Calculated properties

PBE0 run on TiSnO4 [Cmmm] finished: highest zone-center phonon frequency of the computed cell = 802.2 cm^-1
HSE06 run on BaMnSO [P2_1/m], +1% biaxial strain in the (010) plane finished: highest zone-center phonon frequency of the computed cell = 646.2 cm^-1, largest single-site spin moment (m_max) = 4.056 μB, strain energy per atom = 1.784 meV per atom, mean in-plane stress (negative in compression) = 1.367 GPa